First-principles data

intermetallic Sc2HfIr2 (space group P-3m1, no. 164) / RPA@r2SCAN / energy of formation -0.9 eV/atom
RbK2Cu3P2 (space group R-3m) / r2SCAN+D4 / energy of formation -0.4 eV/atom